When a Ru atom (in a molecule with no bond to the surface; bonded to 7 C) of intact adsorbed tricarbonyl(1,3-cyclohexadiene)ruthenium on Al2O3 (amorphous, 7.2 surface OH per nm²) (adsorbed at an areal density of 0.90/nm²) is calculated with r2SCAN ΔSCF on r2SCAN+rVV10 geometries (remark: not checked against measurements; one small patch, and a learned potential made the glass; the surface is metastable, as it has a lower form; less sure for a transition metal in a compound), the core-level Ru 3d5/2 binding-energy shift (relative to Ru bonded to 7 C in gaseous Ru(chd)(CO)3) is -0.17 eV, the initial-state part of the Ru 3d5/2 shift (relative to Ru bonded to 7 C in gaseous Ru(chd)(CO)3) is 0.60 eV and the final-state (screening) part of the Ru 3d5/2 shift (relative to Ru bonded to 7 C in gaseous Ru(chd)(CO)3) is -0.77 eV.

When a Ta dopant on an Al site (Ta(Al)) in w-AlN (total magnetic moment 0 μB for q = +2 and 1 μB for q = +1) is calculated with hybrid DFT (HSE06) (remark: such energies were too low in their lab check), the vertical transition energy for radiative electron capture, initial charge state +2 is 1.44 eV, the vertical absorption energy for exciting an electron from the defect at charge +1 to the conduction band is 3.10 eV, the vertical emission energy for radiative hole capture at charge state +1 is 2.49 eV and the optical ionization energy (vertical) for hole detrapping from charge +2 is 4.15 eV.

We ran HSE06 on r2SCAN+rVV10 geometries on a free-standing (011) slab of antipolar orthorhombic (Pbca) Hf0.5Zr0.5O2 with 3 cation layers (hkl relative to a 10.0 Å × 5.2 Å × 5.1 Å cell, alternating Hf and Zr cation planes, unpassivated) (remark: not checked against measurements; the film left that phase as it relaxed, and what it became depends on the search) and found that its surface excess energy per unit area relative to the parent crystal, averaged over both sides is 1.204 J/m² and its magnitude of the vacuum-level offset between the two faces is 0.02 eV.

When the third transition state in the aqueous cleavage of the Si-C bond of SiF3-CF3 (a cluster model of a low-k film, as made or after a plasma) by F⁻ (3 further explicit waters, etchant at 1 mol/L, associative path; at this point: Si-C breaks and H transfer) is calculated with B3LYP-D4/C-PCM, the silicon–carbon separation along the bond to the leaving group is 2.836 Å and the modulus of the imaginary frequency ωi is 303 cm-1.